First-principles data

Cr1 Mo1 [Pm-3m]; r2SCAN; shear modulus G 118 GPa; modulus of elasticity in tension 302 GPa; ν 0.28; ρ_calc 8.99 g/cm³; bulk modulus under hydrostatic loading 225 GPa; elastic anisotropy index Aᵁ 0.35
Br4 Cl3 Cr3 S1 [P3m1]; r2SCAN+U+rVV10; formation energy relative to the convex hull 30 meV/atom; ρ_calc 3.96 g/cm³
Co2 Ni4 Zr1 [I4/mmm]; r2SCAN; bare conduction-electron plasma energy Ep 3.90 eV; lowest principal unscreened plasma frequency 3.82 eV; lowest plasmon excitation energy 13.70 eV; −Re(ε)/Im(ε) at a wavelength of 633 nm 0.17; percentage of solar radiation absorbed by an opaque slab 34 %; daylight transmission at 10 nm thickness 16 %
Br6 Ce1 Cs1 Tl1 [P-31c]; HSE06; theoretical band-gap energy 2.23 eV